| formula | case | method | result |
|---|---|---|---|
| vapor-phase conversion of Al(CH3)2Cl and SiCl(CH3)3 into Al(CH3)Cl2 and Si(CH3)4 by exchange of ligands | - | ωB97X-D3(BJ) | length of the newly formed Al–Cl bond in the first product 2.09 Å; MBO(Al–Cl) for the new bond in the first product 1.21; Hirshfeld charge of Al in the first product 0.56 e; r(Si–C) for the bond formed in the second product 1.88 Å; Si–C Mayer bond order in the second product (new bond) 1.12; Hirshfeld charge at the Si center of the second product 0.39 e |
| an intermediate of the gas-phase ligand exchange Ti(CH3)Cl3 + Al(C2H5)3 → Ti(C2H5)(CH3)Cl2 + Al(C2H5)2Cl | singlet, with both the old and the new bonds | ωB97X-D3(BJ) | r(Al–Cl) for the bond made in the reaction 2.23 Å; Mayer bond order of the Al–Cl bond formed in the reaction 0.72 |
| reactant-side complex (gas-phase protolysis, Al(CH3)2Cl + CH3SH → Al(CH3S)(CH3)2 + HCl) | spin multiplicity 1 | ωB97X-D3(BJ) | scissile Al–Cl bond distance 2.16 Å; Mayer bond order of the Al–Cl bond broken in the reaction 1.02; scissile H–S bond distance 1.34 Å; Mayer bond order of the H–S bond broken in the reaction 0.95; r(Al–S) for the bond made in the reaction 2.48 Å; Mayer bond order of the Al–S bond formed in the reaction 0.47 |
| product complex for the gas-phase ligand-exchange reaction MoH2(O)Cl2 + AlH3 → MoH3(O)Cl + AlH2Cl | spin multiplicity 1 | ωB97X-V | r(Al–Cl) for the bond made in the reaction 2.10 Å; Mayer bond order of the Al–Cl bond formed in the reaction 1.18 |